First-principles data

MgPt<sub>2</sub>Sb<sub>2</sub>Y (No. 115) | TPSS | calculated band gap 0.00 eV
In2GaAl2As5 (R3m) | r²SCAN | volume 25.0 Å³/atom
Ag<sub>2</sub>AlAu<sub>2</sub> (No. 12) | EAM (force field) | shear modulus (Hill average) 31.15 GPa | Young's modulus (Hill average) 86.39 GPa | highest zone-centre vibration of the computed cell 240.2 cm⁻¹ | Poisson's ratio (Hill average) 0.387 | longitudinal speed of sound in a polycrystal 3.661 km/s | transverse speed of sound in a polycrystal 1.573 km/s
NTiZr<sub>2</sub> (No. 71) | rev-vdW-DF2 | density of states within about 0.2 eV of the Fermi level 0.806 states/eV per atom | mean Fermi velocity 2.805 10⁵ m/s
B<sub>3</sub>NP<sub>2</sub> (No. 44) | r²SCAN | mean electron mass 0.36 m_e
2H-Se<sub>2</sub>W, at 0.5 GPa | DD-RSH-CAM | calculated band gap 1.40 eV; vs lab value: Se2W (layer-type, P63/mmc) at ambient pressure: band gap 1.2 eV
C<sub>3</sub>TaTiW (No. 174) | rev-vdW-DF2 | calculated band gap 0.00 eV
CoNiSi<sub>2</sub>Zr (No. 119) | OFR2 | calculated band gap 0.00 eV
F<sub>5</sub>Fr<sub>2</sub>Zn (No. 123), +1% uniaxial strain along [110] | PBEsol (remark: doubtful: the average over energy may be far from the value at the Fermi level itself, and can even change the other way) | density of states within about 0.2 eV of the Fermi level 0.890 states/eV per atom
AlO<sub>3</sub>Pb (No. 162) | LAK (remark: doubtful: it includes the strain energy of another functional's geometry) | energy of formation -2.09 eV/atom
Li3Sc3Ag3Al2Ga (Imm2), +1% biaxial strain in the (001) plane | PBEsol | energy relative to the unstrained cell 1.137 meV/atom | mean in-plane stress, positive in tension 1.102 GPa
Al<sub>2</sub>GeO<sub>5</sub> (No. 63) | rev-vdW-DF2 | calculated band gap 4.20 eV
K4H2ClBr (P2/m), at 6 GPa | PBEsol (remark: without LO-TO splitting) | top optical phonon 829 cm-1
AlGa<sub>2</sub>P<sub>3</sub> (No. 119), at 4.5 GPa | r²SCAN | volume 19.4 Å³/atom
CuGaI<sub>4</sub> (No. 82), at 1 GPa | r²SCAN (remark: without LO-TO splitting) | top optical phonon 215 cm-1
Ga<sub>2</sub>Zr (No. 191) | AM05 | density of states within about 0.2 eV of the Fermi level 0.187 states/eV per atom | mean Fermi velocity 4.684 10⁵ m/s